Simulation summary

With HSE06, we obtain for the (110) surface of In2GeS (space group I-42d) (6.3 Å film) a calculated smallest direct gap of 1.025 eV.

Calculations on sodium thioarsenate (Na$_3$AsS$_4$) (space group Pmn2$_1$) with r2SCAN yield an onset of strong absorption (10 per μm) of 3.336 eV, a reflectance at 589 nm of 12.11 %, a refractive index at 589 nm of 2.067, an extinction coefficient at 589 nm of 0.000 and a refractive index at 193 nm of 2.325.

With PBEsol, we obtain for the v$_\text{S}^{0}$ defect (site 6 of 6) in Cd$_4$Zn$_3$S$_6$Se (space group R3m) (42-atom supercell, referenced to the pure elements) a defect formation energy of 2.58 eV.

With PBEsol, we obtain for the Pb$_\text{Co}^{0}$ defect in PbCo$_2$F$_6$ (space group P$\bar{3}$1m) (27 atoms/cell) a mean outward shift of the defect site's first shell of neighbours of 0.360 Å and a largest shift of a host atom of 0.441 Å.

Calculations on Ba$_2$CuAgF$_{12}$ (space group C2/m) with SG4 yield a volume of 14.3 Å³/atom.

Calculations on the v$_\text{Hf}^{0}$ defect (site 1 of 2) in Hf$_2$NbSiC$_4$ (space group Pmc2$_1$) (32 atoms/cell) with r2SCAN yield a mean outward shift of the defect site's first shell of neighbours of 0.127 Å and a largest shift of a host atom of 0.181 Å.

With PBEsol, we obtain for the Sn$_\text{Mg}^{0}$ defect (next to 7 Mg and 5 Sn) in Mg$_4$Sn$_3$ (space group Immm) (Mg-rich environment, 35 atoms per supercell) a defect formation energy of 0.57 eV.

With HSEsol, we obtain for the v$_\text{Pd}^{0}$ defect (site 1 of 3) in Ba$_2$MgPd$_4$Sb$_3$ (space group P$\bar{4}$m2) (40 atoms/cell) a density of states within about 0.4 eV of the Fermi level of 0.369 states/eV per atom.